Simulation summary

Formula	System	Method	Remark	Result
an isolated pair of neutral Al and Cl atoms	lowest electronic state found, positive if the Cl end is positive	scalar-relativistic r2SCAN	-	dipole moment (1.5 Å apart) 2.01 D; dipole moment (1.6 Å apart) 1.65 D; dipole moment (1.8 Å apart) 0.69 D
gaseous Mg(hfac)2	hfac: hexafluoroacetylacetonato	PBE0-D3(BJ)	-	dipole moment 0.02 D; HOMO energy -8.35 eV; calculated HOMO-LUMO gap 5.12 eV; zero-point energy 356.6 kJ/mol; standard entropy at 298 K 709 J/(mol K); harmonic wavenumber of the strongest infrared band 1243 cm-1
an isolated pair of neutral Be and Ba atoms	lowest electronic state found, positive if the Ba end is positive	scalar-relativistic r2SCAN	-	dipole moment (0.125 Å apart) 1.80 D; dipole moment (0.15 Å apart) 2.21 D; dipole moment (0.2 Å apart) -4.57 D; dipole moment (0.25 Å apart) -4.31 D; dipole moment (0.3 Å apart) 2.29 D; dipole moment (0.35 Å apart) 2.13 D
gaseous PO2	name: phosphorus dioxide	ωB97M-V without VV10//ωB97X-D3(BJ)	-	dipole moment 1.53 D
gaseous C2H5F	name: fluoroethane	ωB97M-V without VV10//ωB97X-D3(BJ)	-	dipole moment 1.96 D; mean static electronic polarizability 4.34 Å³
gaseous Mo(C2H4)(CO)	name: carbonyl(ethylene)molybdenum	ωB97M-V without VV10//ωB97X-D3(BJ)	a ground state's spin is unsure	dipole moment 0.30 D
gaseous Rh(NH2NH)(C2H4)2	-	ωB97X-D3(BJ)	-	dipole moment 2.97 D
gaseous TaCl4(SMe)	name: tetrachloro(methanethiolato)tantalum	ωB97M-V without VV10//ωB97X-D3(BJ)	-	dipole moment 2.10 D
isolated system of one neutral argon atom and one neutral titanium atom	lowest-energy state found, μ > 0 for Ti(δ+) polarity	scalar-relativistic r2SCAN	-	dipole moment (0.2 Å apart) -2.32 D; dipole moment (0.25 Å apart) -1.63 D; dipole moment (0.3 Å apart) -2.32 D; dipole moment (0.35 Å apart) -2.55 D; dipole moment (0.4 Å apart) 1.95 D; dipole moment (0.45 Å apart) 4.72 D
gaseous [BH2(OEt)]2	-	PBE0-D3(BJ)	-	dipole moment 0.03 D; HOMO energy -7.42 eV; calculated HOMO-LUMO gap 7.32 eV; zero-point energy 499.0 kJ/mol; standard entropy at 298 K 401 J/(mol K); harmonic wavenumber of the strongest infrared band 2571 cm-1
isolated system of one neutral calcium atom and one neutral lutetium atom	lowest-energy state found, μ > 0 for Lu(δ+) polarity	scalar-relativistic r2SCAN	-	dipole moment (2.2 Å apart) -3.50 D; dipole moment (2.4 Å apart) -1.61 D; dipole moment (2.6 Å apart) -0.83 D; dipole moment (2.8 Å apart) 1.20 D
gaseous Co(NO)	name: nitrosylcobalt	ωB97M-V without VV10//ωB97X-D3(BJ)	a ground state's spin is unsure; spin-contaminated; lacks the spin-orbit correction	dipole moment 3.53 D
gaseous Ta(NEtMe)	name: (ethylmethylamido)tantalum	ωB97M-V without VV10//ωB97X-D3(BJ)	-	dipole moment 1.52 D
gaseous [MoEt5]2	-	PBE0-D3(BJ)	a ground state's spin is unsure	dipole moment 0.38 D; HOMO energy -5.39 eV; calculated HOMO-LUMO gap 4.18 eV; zero-point energy 1701.9 kJ/mol; standard entropy at 298 K 931 J/(mol K); harmonic wavenumber of the strongest infrared band 3026 cm-1
gaseous Cr(guan)3	guan: N,N'-diisopropyl-2-dimethylamidoguanidinato	PBE0-D3(BJ)	-	dipole moment 0.37 D; HOMO energy -5.11 eV; calculated HOMO-LUMO gap 4.87 eV; zero-point energy 2292.3 kJ/mol; standard entropy at 298 K 1078 J/(mol K); harmonic wavenumber of the strongest infrared band 1576 cm-1
isolated system of one neutral iron atom and one neutral niobium atom	lowest-energy state found, μ > 0 for Nb(δ+) polarity	scalar-relativistic r2SCAN	-	dipole moment (0.6 Å apart) 2.01 D; dipole moment (0.7 Å apart) 0.71 D; dipole moment (0.8 Å apart) 1.26 D; dipole moment (0.9 Å apart) 1.48 D; dipole moment (1 Å apart) 1.50 D; dipole moment (1.1 Å apart) 1.50 D